DFT results

Y$_2$Zr$_2$N$_3$ (yttrium zirconium nitride) (C2/m, No. 12), (001) facet, slab thickness = 5.5 Å
functional: r2SCAN+D3(BJ)-ATM+SOC
mean density of states in a window of roughly ±0.2 eV centred on E$_F$: 0.912 states/eV per atom

Ti3Rh (Cmcm), (001) surface, 13.1 Å film
functional: PBEsol
mean density of states in a window of roughly ±0.2 eV centred on E$_F$: 1.226 states/eV per atom

AuAg2In (I4/mmm)
functional: HSE06
mean density of states in a window of roughly ±0.2 eV centred on E$_F$: 0.257 states/eV per atom
mean magnitude of the group velocity on the Fermi surface: 13.14 10⁵ m/s

SrPt2GaAl (I-4m2), (100) surface, 8.4 Å film
functional: TM
mean density of states in a window of roughly ±0.2 eV centred on E$_F$: 0.467 states/eV per atom

CaNiSb$_2$ (calcium nickel antimonide) (P4/nmm, No. 129), (100) facet, slab thickness = 6.5 Å
functional: PBEsol
mean density of states in a window of roughly ±0.2 eV centred on E$_F$: 0.723 states/eV per atom

Pt-Cu-Sn compound Pt$_4$CuSn (C2/m, No. 12), (100) facet, slab thickness = 8.8 Å
functional: HSE06
mean density of states in a window of roughly ±0.2 eV centred on E$_F$: 0.385 states/eV per atom

Sc-Ru-Ga compound ScRu$_2$Ga$_2$ (P4/mbm, No. 127), (100) facet, slab thickness = 14.1 Å
functional: mBEEF
mean density of states in a window of roughly ±0.2 eV centred on E$_F$: 0.426 states/eV per atom

ScZrZn2 (P4/mmm), (110) surface, 4.6 Å film
functional: BLYP
mean density of states in a window of roughly ±0.2 eV centred on E$_F$: 1.583 states/eV per atom

ZrAu2Ga, (110) film, about 9 Å thick, with Ag for the outermost Au
functional: r2SCAN
mean density of states in a window of roughly ±0.2 eV centred on E$_F$: 0.569 states/eV per atom

Nb$_2$CoSi$_2$ (niobium cobalt silicide) (C2/m, No. 12)
functional: vdW-DF3-opt1
mean density of states in a window of roughly ±0.2 eV centred on E$_F$: 0.550 states/eV per atom

Hf-Rh-In compound Hf$_4$RhIn (P4/mmm, No. 123), (110) facet, slab thickness = 9.1 Å
functional: PBEsol
mean density of states in a window of roughly ±0.2 eV centred on E$_F$: 0.897 states/eV per atom

Ni8Sn2Sb (Immm), (001) surface, 10.9 Å film
functional: r2SCAN
mean density of states in a window of roughly ±0.2 eV centred on E$_F$: 0.775 states/eV per atom